Calculated properties

Crystal  Space group  Method  Formation energy [eV per atom]
Mn2FeSn intermetallic  F-43m, no. 216  TM  0.1
ZrPtCu2 intermetallic  Cmcm, no. 63  SOGGA  -0.5
ordered In0.5Al0.25Ga0.25Te  I-42m, no. 121  DFT-HSE06  -0.4
ordered Ga0.25Sc0.5Al0.25N  Pmmm, no. 47  DFT-HSE06  -1.3